1. substitutional Si on an Mo site at the coincidence interface between tetragonal MoSi₂(110) and O-terminated α-quartz SiO₂(0001), 1 antisite/1.59 nm², 9:7 surface-cell match, twist angle 19°, strain in SiO₂ of 4.4% and 4%: DFT (PBEsol) (remark: not checked against measurements; an idealized interface, with no sites tried inside the SiO2; the partner has distorted) lowest segregation energy, referenced to a substitutional site in bulk MoSi₂ (negative values favour segregation) -5.86 eV
2. C replacing Si at the coincidence heterointerface of the tetragonal polymorph of MoSi₂, (110) face, and the Ta-terminated (0001) face of WC-prototype TaN, substituting on the most open Si site, one solute atom per 0.71 nm², matched at 4:9 surface cells, rotated by 0.1°, TaN strained by 2.8% and 2.5%: DFT (r2SCAN) (remark: not checked against measurements; an idealized interface, with no sites tried inside the TaN; the solute relaxes over 1 Å off that site) segregation energy relative to a substitutional site in bulk MoSi₂ (negative = favorable segregation) -2.12 eV
3. Si substituting for Mo at the coincidence interface of tetragonal MoSi2(110) with Ti-terminated TiN(111), one antisite atom per 0.71 nm², matched at 4:9 surface cells, rotated by 0.1°, TiN strained by 0.9% and 0.6%: DFT (r2SCAN) (remark: not checked against measurements; an idealized interface, with no sites tried inside the TiN) lowest segregation energy, referenced to a substitutional site in bulk MoSi₂ (negative values favour segregation) -3.77 eV
4. Ti substituting for Mo at the (114)[1-10] symmetric tilt grain boundary in C11b MoSi2, substituting on the most open Mo site, one solute atom per 0.81 nm²: DFT (r2SCAN) (remark: not checked against measurements) segregation energy relative to a substitutional site in bulk MoSi₂ (negative = favorable segregation) -0.36 eV
5. Co substituting for Mo at the coincidence interface of tetragonal MoSi2(110) with Si-terminated 3C-SiC(111), substituting on the most compressed Mo site, one solute atom per 0.71 nm², matched at 4:9 surface cells, rotated by 0.1°, SiC strained by -2% and -2.3%: DFT (r2SCAN) (remark: not checked against measurements; an idealized interface, with no sites tried inside the SiC) segregation energy relative to a substitutional site in bulk MoSi₂ (negative = favorable segregation) -0.31 eV
6. Cl substituting for Si at the coincidence interface of tetragonal MoSi2(110) with Ru(0001), substituting on the most compressed Si site, one solute atom per 1.24 nm², matched at 7:19 surface cells, rotated by 4.2°, Ru strained by 1.6% and 1.3%: DFT (r2SCAN) (remark: not checked against measurements; an idealized interface, with no sites tried inside the Ru) segregation energy relative to a substitutional site in bulk MoSi₂ (negative = favorable segregation) -0.37 eV